Simulation summary

An In atom (bonded to 5 O; 2.72 Å from the defect) at interstitial H (charge -1; as a hydroxyl; nearest metals Zn at 2.3 Å, In at 2.6 Å, In at 2.7 Å, In at 2.8 Å and Ga at 2.9 Å) in a-InGaZnO4 (low density, 4.75 g/cc) was studied in HSE06 on r²SCAN geometries (remark: such values missed their lab check, which had only other elements; a learned potential made the glass; metals trap two of the electrons, and in HSE06 such forms are almost never as stable as charge +1; includes a lasting rearrangement of the glass), where its C_Q (e²qQ/h) of ¹¹⁵In equals -191 MHz.